DFT results

With r²SCAN, we obtain for TiCeGe₂ (space group P2₁/m, No. 11) a formation energy of -0.7 eV/atom.
Calculations on AlRhSr (space group Cmcm, No. 63) with r²SCAN yield a formation energy of -0.6 eV/atom.
With r2SCAN+rVV10, we obtain for ScSbSe₂ (space group C2/m, No. 12) a formation energy of -1.2 eV/atom.
With r2SCAN+rVV10, we obtain for SnNiLa₂S₆ (space group P3̄m1, No. 164) a formation energy of -1.2 eV/atom.
Calculations on ScB (space group Cmcm) with r²SCAN yield a formation energy of -0.6 eV/atom.
Calculations on FeBi₂Te₅ (space group P2₁/c, No. 14) with r2SCAN+rVV10 yield a formation energy of -0.2 eV/atom.
Calculations on Ga₈InRu₃Ho₃ (space group Pm3̄m, No. 221) with r²SCAN yield a formation energy of -0.6 eV/atom.
With r²SCAN, we obtain for Zn₂PdSr₃Sb₄ (space group Cm, No. 8) (spin-paired calculation) a formation energy of -0.9 eV/atom.
With r2SCAN+rVV10, we obtain for HfLi₂TeO₆ (space group R3, No. 146) a formation energy of -2.3 eV/atom.
With r2SCAN+rVV10, we obtain for Th3P4-type Th₃As₄ (spin-paired calculation) a formation energy of -1.6 eV/atom.
Calculations on Zn₃Cu₂S₄ (space group P3m1, No. 156) (spin-paired calculation) with r2SCAN+rVV10 yield a formation energy of -0.7 eV/atom.
With r2SCAN+rVV10, we obtain for BiSb (space group C2/m) a formation energy of 0.0 eV/atom.
Calculations on YSr₂F₇ (space group R3̄, No. 148) with r²SCAN yield a formation energy of -4.4 eV/atom.
Calculations on BaCuO₂ (barium cuprate) (space group C2, No. 5) with r2SCAN+U yield a formation energy of -1.6 eV/atom.
Calculations on RuNi₃MgLi₃O₈ (space group P2, No. 3) with HSE yield a formation energy of -1.7 eV/atom.
Calculations on Ba2NiRuTe6 (space group P2/m) with r²SCAN yield a formation energy of -0.9 eV/atom.
With r²SCAN, we obtain for Al₃Fe₂Si (space group Fd3̄m, No. 227) a formation energy of -0.3 eV/atom.
Calculations on Pd₅CoSi₂ (space group Pmn2₁, No. 31) with r²SCAN yield a formation energy of -0.5 eV/atom.
Calculations on Cu₂Lu₂O₇ (space group Fd3̄m, No. 227) with r2SCAN+U yield a formation energy of -1.9 eV/atom.
Calculations on YCu4Al (space group F-43m) with r²SCAN yield a formation energy of -0.3 eV/atom.
Calculations on In₂PtGeS₅ (space group P2₁/m, No. 11) (spin-paired calculation) with r2SCAN+rVV10 yield a formation energy of -0.6 eV/atom.
Calculations on Mo₂Y₂O₇ pyrochlore with r²SCAN yield a formation energy of -2.9 eV/atom.
With r²SCAN, we obtain for GaSrS₃ (space group C2, No. 5) a formation energy of -1.4 eV/atom.
Calculations on LiBa4LaIr2O12 (space group R-3m) with r²SCAN yield a formation energy of -2.3 eV/atom.
With r²SCAN, we obtain for CoFe₂Nb₃B (space group Fd3̄m, No. 227) a formation energy of -0.2 eV/atom.
With r²SCAN, we obtain for VWSi2 (space group I4mm) a formation energy of -0.1 eV/atom.
With GGA-PBEsol, we obtain for Al₅Co₂Cu₆Se₁₂ (space group P4̄m2, No. 115) a formation energy of -0.5 eV/atom.
Calculations on Mo₈Ni₃N₁₂ (space group P312, No. 149) with r²SCAN yield a formation energy of -0.4 eV/atom.
Calculations on BaGa₂GeSe₆ (BGGSe) (space group P42₁2, No. 90) (spin-paired calculation) with r²SCAN yield a formation energy of -1.0 eV/atom.
Calculations on Ba2OsC2 (space group Cmcm) with r²SCAN yield a formation energy of 0.1 eV/atom.
Calculations on InZn₂AgS₄ (space group I4̄2m, No. 121) with r²SCAN yield a formation energy of -0.8 eV/atom.
With r²SCAN, we obtain for HfScYO₅ (space group I4/mmm, No. 139) a formation energy of -3.8 eV/atom.